Calculated properties

[PBE+U] Ba2Ca2MnF10 (#12): magnetic moment = 0.00 μ_B/atom
[r2SCAN] K2SrCo2F8 (#166): magnetic moment = 0.46 μ_B/atom